Crystal & Space group & System & Theory & ω at 50% κ$_{ph}$ accumulation (100 nm grains) [cm⁻¹] & ω at 90% κ$_{ph}$ accumulation (100 nm grains) [cm⁻¹] \\
\hline
Eu$_2$H$_3$Br & P-3m1, #164 & absolute temperature 300 K & r²SCAN & 64 & 102 \\
Ca(HSeO$_3$)$_2$·H$_2$O & P-1, #2 & absolute temperature 300 K & r²SCAN & 47 & 119 \\
K2NiF4-type CoLaSrO$_4$ & I4mm, #107 & absolute temperature 600 K & r2SCAN+U & 91 & 371 \\
Ca2PdF6 & Cmce & at 300 K & r²SCAN & 78 & 227 \\
SnCaO$_2$S & P4mm, #99 & absolute temperature 600 K & r²SCAN & 98 & 346 \\
double perovskite TiMnLa$_2$O$_6$ & - & absolute temperature 300 K & r2SCAN+U & 64 & 219 \\
CrP2S6 & R3 & at 600 K & r2SCAN+rVV10 & 64 & 144 \\
NiCoTe$_2$O$_6$ & C2, #5 & absolute temperature 300 K & r2SCAN+U & 54 & 237 \\
In$_6$PtSi$_2$O$_9$ & Fm-3m, #225 & absolute temperature 300 K & r²SCAN & 60 & 214 \\
GaVF6 & R-3 & at 300 K & r2SCAN+U & 95 & 308 \\
Ti-Ru-Rh-Ga compound TiRuRhGa & F-43m, #216 & absolute temperature 300 K & r²SCAN & 138 & 213 \\
beta-MoO3 & P21/c & at 600 K & r²SCAN & 123 & 709 \\